Calculated properties

compound & symmetry & method & calculated E_g [eV] & lab value \\
\hline
ScAlV2O6 & R3, #146 & HSE06 & 2.8 & - \\
BiSc3(BO3)4 & R3, #146 & HSE06 & 5.4 & - \\
YGaSe2 & R-3m & G0W0 with spin-orbit coupling & 1.8 & - \\
Sn2O3 & R-3, #148 & HSE06 & 3.5 & - \\
CaBi4Ti4O15 & Cmc21 & r2SCAN & 2.9 & band gap = 3.36 eV \\
Ni2Sb & P-3m1, #164 & r2SCAN & 0.0 & - \\
V2O5 & Pmc21 & r2SCAN & 1.7 & V2O5 (Pmmn): band gap = 2.1 eV \\
BeHfTe & Cmcm, #63 & r2SCAN+rVV10 & 0.0 & - \\
BaSr2As2S6 & Cc & HSE06 & 3.0 & - \\
Mo3Ga3Si2As & C2 & HSE06 & 0.0 & - \\
Rb2O2 & Immm, #71 & an optimally tuned hybrid with spin-orbit coupling & 5.3 & - \\
Li2BaMgTe3 & C2/m, #12 & HSE06 & 3.0 & - \\